Simulation summary

Formula  Symmetry  System  Method  Result
TaNi3  Pmmn  (100) surface, 4.3 Å film  EAM (force field)  E<sub>surf</sub> 2.08 J/m²
Sn2Si3Ge5  Cm  neutral Sn vacancy (site 1 of 2), 30-atom cell, from the pure elements  GGA-PBEsol  defect formation enthalpy ΔH<sub>f</sub> 0.97 eV